Computed values

isolated neutral Ga–Cs diatomic system, lowest state found, referenced to the free atoms / scalar-relativistic MP2 (remark: not checked against measurements) / E_int at R = 1.6 Å: 20.43 eV / E_int at R = 1.8 Å: 10.29 eV / E_int at R = 2 Å: 5.190 eV / E_int at R = 2.2 Å: 2.496 eV / E_int at R = 2.4 Å: 1.028 eV / E_int at R = 2.6 Å: 0.237 eV
isolated neutral Ag–Ir diatomic system, lowest state found, referenced to the free atoms / scalar-relativistic ωB97M-V (remark: not checked against measurements; lacks spin-orbit coupling, which matters here) / E_int at R = 1.8 Å: 6.810 eV / E_int at R = 2 Å: 1.450 eV / E_int at R = 2.2 Å: -0.836 eV / E_int at R = 2.4 Å: -1.649 eV
isolated neutral V–Cr diatomic system, lowest state found, referenced to the free atoms / scalar-relativistic ωB97M-V (remark: not checked against measurements) / E_int at R = 0.5 Å: 1029.1 eV / E_int at R = 0.6 Å: 526.5 eV / E_int at R = 0.7 Å: 277.6 eV / E_int at R = 0.8 Å: 151.8 eV / E_int at R = 0.9 Å: 85.59 eV / E_int at R = 1 Å: 48.43 eV
isolated neutral V–Zn diatomic system, lowest state found, referenced to the free atoms / scalar-relativistic PBE0 (remark: not checked against measurements) / E_int at R = 1.2 Å: 36.34 eV / E_int at R = 1.3 Å: 24.07 eV / E_int at R = 1.4 Å: 16.21 eV / E_int at R = 1.5 Å: 11.01 eV / E_int at R = 1.6 Å: 7.495 eV / E_int at R = 1.8 Å: 3.409 eV